Computed values

r2SCAN + Boltzmann transport gives bcc W(110) roughened by a two-layer-high mound of about one monolayer of its own atoms (surface unit cell of area 114 Å²) (remark: this method missed its lab check) a diffuseness 1 - p of electron scattering (share of drift momentum lost, 0 if specular) of 0.672, an added resistivity times thickness per surface of a thick film (averaged over current directions) of 9.76 μΩ cm nm, an added resistivity times thickness per surface of a thick film (current along [001]) of 12.38 μΩ cm nm and an added resistivity times thickness per surface of a thick film (current along [1-10]) of 7.16 μΩ cm nm.
r2SCAN + Boltzmann transport gives C-adsorbed CuAl$_{2}$(100) (θ phase, Al-terminated, one adatom per supercell) (as-cut spacing of 1.09 Å from the top layer to the (Al) layer below, A = 115 Å² per surface cell) (remark: this method missed its lab check on pure metals; the bare face reconstructs in this cell; includes a change of the whole surface's reconstruction) a diffuseness 1 - p of electron scattering (share of drift momentum lost, 0 if specular) of 0.675, an added resistivity times thickness per surface of a thick film (averaged over current directions) of 9.84 μΩ cm nm, an added resistivity times thickness per surface of a thick film (current along [001]) of 8.27 μΩ cm nm, an added resistivity times thickness per surface of a thick film (current along [010]) of 11.41 μΩ cm nm, a diffuse-scattering cross-section per defect of 23.8 Å² and a rise in resistivity times thickness over the clean surface's, scaled to one defect per nm² of 3.47 μΩ cm nm.
PBEsol + Boltzmann transport gives CsCl-type RhAl(110) with one adsorbed Al atom per cell (100 Å² surface cell) (remark: the same calculation in r2SCAN missed its lab check on pure metals; a wider cell would probably scatter more) a diffuseness 1 - p of electron scattering (share of drift momentum lost, 0 if specular) of 0.208, an added resistivity times thickness per surface of a thick film (averaged over current directions) of 5.75 μΩ cm nm, an added resistivity times thickness per surface of a thick film (current along [001]) of 6.54 μΩ cm nm, an added resistivity times thickness per surface of a thick film (current along [1-10]) of 4.93 μΩ cm nm, a diffuse-scattering cross-section per defect of 10.6 Å² and a rise in resistivity times thickness over the clean surface's, scaled to one defect per nm² of 2.93 μΩ cm nm.
r2SCAN + Boltzmann transport gives bcc Mo(100) capped with a thin melt-quenched Si$_{3}$N$_{4}$ layer (layer areal density 48 atoms/nm², average of 2 samples, 159 Å² in-plane cell) (remark: this method missed its lab check; a learned potential made the layer; the bare face reconstructs in this cell) a diffuseness 1 - p of electron scattering (share of drift momentum lost, 0 if specular) of 0.764 and an added resistivity times thickness per surface of a thick film of 9.78 μΩ cm nm.
LAK + Boltzmann transport predicts that bcc Mo(211) roughened by 0.5 monolayer of its own atoms on random lattice sites and then with 4.1 Cl atoms per nm², deposited at random and annealed (2-sample average, 146 Å² lateral cell) (remark: the same calculation in r2SCAN missed its lab check) has a diffuseness 1 - p of electron scattering (share of drift momentum lost, 0 if specular) of 0.796, an added resistivity times thickness per surface of a thick film (averaged over current directions) of 9.44 μΩ cm nm, an added resistivity times thickness per surface of a thick film (current along [1-1-1]) of 8.13 μΩ cm nm and an added resistivity times thickness per surface of a thick film (current along [01-1]) of 10.74 μΩ cm nm.
PBEsol+SOC + Boltzmann transport predicts that face-centred cubic iridium (110) surface carrying one carbon adatom per surface cell (surface unit cell of area 125 Å²) (remark: the same calculation in r2SCAN missed its lab check) has a diffuseness 1 - p of electron scattering (share of drift momentum lost, 0 if specular) of 0.588, an added resistivity times thickness per surface of a thick film (averaged over current directions) of 4.32 μΩ cm nm, an added resistivity times thickness per surface of a thick film (current along [1-10]) of 3.55 μΩ cm nm, an added resistivity times thickness per surface of a thick film (current along [001]) of 5.08 μΩ cm nm, a diffuse-scattering cross-section per defect of 19.0 Å² and a rise in resistivity times thickness over the clean surface's, scaled to one defect per nm² of 1.40 μΩ cm nm.
PBEsol + Boltzmann transport gives clean Al-terminated Ru$_{2}$Al$_{3}$(001) surface (Os$_{2}$Al$_{3}$-type structure) (termination with the outermost layer 1.51 Å above the (Ru) layer beneath it, primitive surface unit cell) (remark: the same calculation in r2SCAN missed its lab check on pure metals) a diffuseness 1 - p of electron scattering (share of drift momentum lost, 0 if specular) of 0.004, an added resistivity times thickness per surface of a thick film of 0.06 μΩ cm nm, a diffuseness 1 - p of electron scattering (share of drift momentum lost, 0 if specular) (before relaxation) of 0.003 and an added resistivity times thickness per surface of a thick film (if it were fully diffuse) of 16.84 μΩ cm nm.
PBEsol+SOC + Boltzmann transport gives PtSi (010) face, MnP-type, carrying 15.0 deposited oxygen atoms per square nanometre, put down at random and annealed (2-sample average, 134 Å² lateral cell) (remark: the same calculation in r2SCAN missed its lab check on pure metals) a diffuseness 1 - p of electron scattering (share of drift momentum lost, 0 if specular) of 0.755, an added resistivity times thickness per surface of a thick film (averaged over current directions) of 20.96 μΩ cm nm, an added resistivity times thickness per surface of a thick film (current along [100]) of 19.13 μΩ cm nm and an added resistivity times thickness per surface of a thick film (current along [001]) of 22.81 μΩ cm nm.
PBEsol + Boltzmann transport predicts that D019 Al3Y(0001) roughened by a half-monolayer strip of its own atoms between two straight steps (inter-step distance around 10.9 Å, slab cross-section 137 Å²) (remark: the same calculation in r2SCAN missed its lab check on pure metals) has a diffuseness 1 - p of electron scattering (share of drift momentum lost, 0 if specular) of 0.622, an added resistivity times thickness per surface of a thick film (averaged over current directions) of 37.93 μΩ cm nm, an added resistivity times thickness per surface of a thick film (current along [11-20], parallel to the steps) of 35.57 μΩ cm nm and an added resistivity times thickness per surface of a thick film (current along [1-100], across the steps) of 40.23 μΩ cm nm.
LAK + Boltzmann transport predicts that RuSi(110) surface (CsCl prototype) with one chlorine adatom per simulation cell (surface unit cell of area 96 Å²) (remark: the same calculation in r2SCAN missed its lab check on pure metals; a wider cell would probably scatter more) has a diffuseness 1 - p of electron scattering (share of drift momentum lost, 0 if specular) of 0.320, an added resistivity times thickness per surface of a thick film (averaged over current directions) of 10.36 μΩ cm nm, an added resistivity times thickness per surface of a thick film (current along [001]) of 5.91 μΩ cm nm, an added resistivity times thickness per surface of a thick film (current along [1-10]) of 14.90 μΩ cm nm, a diffuse-scattering cross-section per defect of 2.8 Å² and a rise in resistivity times thickness over the clean surface's, scaled to one defect per nm² of 0.91 μΩ cm nm.
PBEsol + Boltzmann transport predicts that C11b MoSi2(110) with a flat, clean surface (p(1×1) cell) (remark: the same calculation in r2SCAN missed its lab check on pure metals) has a diffuseness 1 - p of electron scattering (share of drift momentum lost, 0 if specular) of 0.000, an added resistivity times thickness per surface of a thick film (averaged over current directions) of 0.00 μΩ cm nm, an added resistivity times thickness per surface of a thick film (current along [1-10]) of 0.00 μΩ cm nm, an added resistivity times thickness per surface of a thick film (current along [001]) of 0.00 μΩ cm nm, a diffuseness 1 - p of electron scattering (share of drift momentum lost, 0 if specular) (before relaxation) of 0.000 and an added resistivity times thickness per surface of a thick film (if it were fully diffuse) of 80.69 μΩ cm nm.
r2SCAN + Boltzmann transport gives hcp Ru(10-11) roughened by a half-monolayer strip of its own atoms between two straight steps (cut with its top layer 0.34 Å above the next, steps about 14.6 Å apart, 79 Å² surface cell) (remark: this method missed its lab check) a diffuseness 1 - p of electron scattering (share of drift momentum lost, 0 if specular) of 0.652, an added resistivity times thickness per surface of a thick film (averaged over current directions) of 5.88 μΩ cm nm, an added resistivity times thickness per surface of a thick film (current along [1-210], parallel to the steps) of 4.11 μΩ cm nm and an added resistivity times thickness per surface of a thick film (current along [10-1-2], across the steps) of 7.64 μΩ cm nm.